According to r²SCAN+rVV10, a (101)-oriented SmTl9Te6 surface [#87] has a surface energy of 0.32 J/m2. At the r²SCAN level, the (001) surface of BaCaSn2 [Amm2] shows a surface energy of 0.34 J/m2.